Calculated properties

GaAl2N3 [P31m], (10-10)-oriented surface, t_film = 9.4 Å by DFT (r2SCAN) -> valence band maximum below the vacuum level 6.04 eV
BaCaCdPAs [Cmc21], (100)-oriented surface, t_film = 4.4 Å by hybrid DFT (HSE06) -> valence band maximum below the vacuum level 2.89 eV